r2SCAN+rVV10 predicts that Sn4GeS6 (Cc) has an effective mass of electrons of 0.88 m_e.
r2SCAN+rVV10 gives CsCaTbCl6 (P312) an effective mass of electrons of 5.40 m_e.